First-principles data

RPA+ on r²SCAN's orbitals run on GeO2, H migration by the interstitial mechanism, rutile, charge +1 (remark: this method missed its lab check) finished: diffusion barrier along [0 0 1] = 0.79 eV
r²SCAN run on HfO2, F migration by the interstitial mechanism, polar orthorhombic, charge -1 (remark: this method missed its lab check) finished: diffusion barrier along [1 0 0] = 0.84 eV
RPA+ on r²SCAN's orbitals run on Si3N4, Pd migration by the interstitial mechanism, β-phase, charge 0 (remark: this method missed its lab check) finished: diffusion barrier along [0 0 1] = 0.23 eV
HSE06 run on rocksalt MgO, P diffusing interstitially, 1- charge state (remark: this method missed its lab check) finished: 3D migration barrier = 1.22 eV
HSE06 on a learned potential's paths run on BaSc₂(SeO₃)₄ (P-1), migration of the Ba vacancy, ion charge: 2, path: the easiest finished: diffusion energy barrier = 0.91 eV
CCSD(T) embedded in RPA+ run on hexagonal BN, Al diffusing interstitially, 1+ charge state (remark: this method missed its lab check) finished: migration energy within the (0 0 1) plane = 0.14 eV
r²SCAN run on wurtzite GaN, O diffusing interstitially, neutral charge state finished: migration barrier within the (0 0 1) plane = 1.80 eV, Em (3D, upper bound) = 1.83 eV
HSE06 run on corundum Al₂O₃, Sn diffusing interstitially, 4+ charge state (remark: 1 of the search's elastic bands or relaxations gave no result, which could hide a lower path; In r2SCAN a form with the displaced host atom further from the guest, or the host further rearranged, lies up to 0.4 eV below the lowest compact form) finished: 3D migration barrier = 3.80 eV
r²SCAN on a learned potential's paths run on Mo₂NiB₂ (Immm), B diffusing interstitially, path: the easiest finished: diffusion energy barrier = 1.15 eV
r²SCAN on a learned potential's paths run on MnCo₇ (Fm-3m), Co diffusing interstitially, path: the easiest finished: diffusion energy barrier = 0.24 eV
CCSD(T) embedded in RPA+ run on anatase TiO₂, Al diffusing interstitially, 3+ charge state (remark: this method missed its lab check) finished: 3D migration barrier = 1.08 eV
r²SCAN run on zincblende ZnSe, As diffusing interstitially, 1+ charge state (remark: this method missed its lab check) finished: 3D migration barrier = 0.70 eV
r²SCAN run on zincblende InP, Fe diffusing interstitially, 2+ charge state, unpaired electrons: 4 finished: 3D migration barrier = 0.91 eV
RPA+ on r²SCAN's orbitals run on zincblende GaAs, Ru diffusing interstitially, neutral charge state, unpaired electrons: 2 (remark: The search reached its limit of time before it had tried every likely hop, so a lower path is likelier than usual) finished: 3D migration barrier = 0.87 eV
RPA+ on HSE06's orbitals run on zincblende BAs, Mo diffusing interstitially, 1+ charge state, unpaired electrons: 1 (remark: If the spin changes on the way, to 3 unpaired electrons, the barrier in r2SCAN could be as low as 3.10 eV; If the spin changes on the way, to 3 unpaired electrons, the barrier in HSE06 could be as low as 3.05 eV; HSE06's own value at that k-point differs by 0.33 eV from that with the cell's usual sampling, so the defect's levels disperse or its state differs; this method missed its lab check) finished: 3D migration barrier = 3.52 eV
HSE06 on a learned potential's paths run on CdCl2-type NiCl₂ (R-3m), migration of the Cl vacancy, ion charge: -1, path: the easiest finished: diffusion energy barrier = 1.13 eV